First-principles data

K₅PS in P4/mmm, no. 123
functional: PET-OMat-S (machine-learned potential)
remark: without LO-TO splitting
highest-frequency Γ mode without LO–TO splitting: 173 cm-1

ordered Pb₂HgSe₁.₅Te₁.₅ in Cm, no. 8
functional: SevenNet-l3i5 (machine-learned potential)
remark: without LO-TO splitting
highest-frequency Γ mode without LO–TO splitting: 151 cm-1

ordered In₀.₅Al₀.₅P₀.₅As₀.₅ in Pmm2, no. 25, +3% equibiaxial strain in (001)
functional: DFT-PBEsol
remark: without LO-TO splitting
highest-frequency Γ mode without LO–TO splitting: 380 cm-1

PbTiF6 in Fm-3m, +3% uniaxial strain along [001]
functional: DFT-PBEsol
remark: without LO-TO splitting
highest-frequency Γ mode without LO–TO splitting: 611 cm-1

TiS in P63/mmc, -0.8% biaxial strain in the (10-10) plane
functional: MACE-MPA-0 (machine-learned potential)
remark: without LO-TO splitting
highest-frequency Γ mode without LO–TO splitting: 349 cm-1

IrNiCu in I4mm, no. 107, P = 10 GPa
functional: DFT-PBEsol
remark: without LO-TO splitting
highest-frequency Γ mode without LO–TO splitting: 289 cm-1

CaSnF₆ in P312, no. 149, P = 8 GPa
functional: DFT-PBEsol
remark: without LO-TO splitting
highest-frequency Γ mode without LO–TO splitting: 612 cm-1

PdAu₂Zn₂ in R-3m, no. 166, P = 6 GPa
functional: DFT-PBEsol
remark: without LO-TO splitting
highest-frequency Γ mode without LO–TO splitting: 199 cm-1

Rh₂CuAl₃ in Cmmm, no. 65
functional: DFT-PBEsol
remark: without LO-TO splitting
highest-frequency Γ mode without LO–TO splitting: 351 cm-1

GaSb3SeTe5 in Pm
functional: rVV10
remark: without LO-TO splitting
highest-frequency Γ mode without LO–TO splitting: 168 cm-1

Pt₃S₂Se₄ in P3m1, no. 156
functional: rVV10
remark: without LO-TO splitting
highest-frequency Γ mode without LO–TO splitting: 289 cm-1

Rb₂LiIrBr₆ in P-3m1, no. 164, +2.4% equibiaxial strain in (11-20)
functional: DFT-r2SCAN
remark: without LO-TO splitting
highest-frequency Γ mode without LO–TO splitting: 256 cm-1

HfRu₃B in Pm-3m, no. 221
functional: DFT-HSE06
remark: without LO-TO splitting
highest-frequency Γ mode without LO–TO splitting: 655 cm-1

Cd4S2SeTe in R3m
functional: PET-MAD-S 1.6 (machine-learned potential)
remark: without LO-TO splitting
highest-frequency Γ mode without LO–TO splitting: 287 cm-1

Hf₂TaAlC₄ in Pmmm, no. 47
functional: SevenNet-l3i5 (machine-learned potential)
remark: without LO-TO splitting
highest-frequency Γ mode without LO–TO splitting: 726 cm-1

SrMgAg₅ in I-4m2, no. 119, ε_[001] = +0.75%, uniaxial
functional: DFT-PBEsol
remark: without LO-TO splitting
highest-frequency Γ mode without LO–TO splitting: 263 cm-1

ruthenium diselenide in P4₂/mnm, no. 136
functional: DFT-PBEsol
remark: without LO-TO splitting
highest-frequency Γ mode without LO–TO splitting: 290 cm-1

YCuSe₂ in P2/m, no. 10
functional: DFT-PBEsol
remark: without LO-TO splitting
highest-frequency Γ mode without LO–TO splitting: 215 cm-1

BaSr4N2Te2 in C2/m
functional: MACE-MPA-0 (machine-learned potential)
remark: without LO-TO splitting
highest-frequency Γ mode without LO–TO splitting: 373 cm-1

W₂SnS₃Se₃ in Cm, no. 8, +1.6% (001) biaxial strain, out-of-plane dimension fixed
functional: PET-OMat-S+D3(BJ) (machine-learned potential)
remark: without LO-TO splitting
highest-frequency Γ mode without LO–TO splitting: 350 cm-1

V₂Rh₃ in Immm, no. 71, P = 12 GPa
functional: DFT-PBEsol
remark: without LO-TO splitting
highest-frequency Γ mode without LO–TO splitting: 281 cm-1

Ba2ZrTiS6 in Fm-3m
functional: DFT-PBEsol
remark: without LO-TO splitting
highest-frequency Γ mode without LO–TO splitting: 451 cm-1

TiAgB in Cmcm, +1.2% biaxial strain in the (100) plane
functional: DFT-PBEsol
remark: without LO-TO splitting
highest-frequency Γ mode without LO–TO splitting: 812 cm-1

Rh2In3 in P-3m1, -2.4% uniaxial strain along [0001], other dimensions held
functional: PET-OMat-S (machine-learned potential)
remark: without LO-TO splitting
highest-frequency Γ mode without LO–TO splitting: 214 cm-1